Computed values

Within RPBE, the (0001) surface of Li<sub>3</sub>YNi<sub>8</sub> intermetallic (No. 160) (slab: large) is found to have a DFT (RPBE) adsorption energy for F* of -1.638 eV.

Within r2SCAN+rVV10, the (01-15) surface of scandium sulfide (Sc<sub>3</sub>S<sub>2</sub>) (No. 166) is found to have a work function φ of 3.2 eV.